DFT results

formula	space group	method	result
lithium calcium germanate	I-42m	DFT (r2SCAN)	theoretical density 3.66 g cm⁻³; atomization energy per atom 5.01 eV per atom
BaLaZnOsO6	R3	DFT (r2SCAN)	theoretical density 8.07 g cm⁻³; decomposition energy (negative if stable) 29 meV per atom; atomization energy per atom 5.61 eV per atom
HgCdAsI	P2/m	r²SCAN+rVV10	theoretical density 6.48 g cm⁻³; decomposition energy (negative if stable) 20 meV per atom; atomization energy per atom 1.95 eV per atom
cesium tetraiodocadmate	Cmc2_1	r²SCAN+rVV10	theoretical density 4.02 g cm⁻³; atomization energy per atom 2.53 eV per atom
Li5NiSb2	Pmmn	DFT (r2SCAN)	theoretical density 3.82 g cm⁻³; decomposition energy (negative if stable) 103 meV per atom; atomization energy per atom 2.74 eV per atom; DOS at the Fermi level 0.24 per eV per atom
(C4H4N2)(C2Cl2)	Pmmm	r²SCAN+D4	theoretical density 0.86 g cm⁻³
SrCu2	P6/mmm	DFT (r2SCAN)	theoretical density 5.40 g cm⁻³; decomposition energy (negative if stable) 35 meV per atom; atomization energy per atom 3.23 eV per atom; DOS at the Fermi level 0.37 per eV per atom
CePtSi	P-6m2	DFT (r2SCAN)	theoretical density 9.40 g cm⁻³; atomization energy per atom 5.95 eV per atom; DOS at the Fermi level 1.282 per eV per atom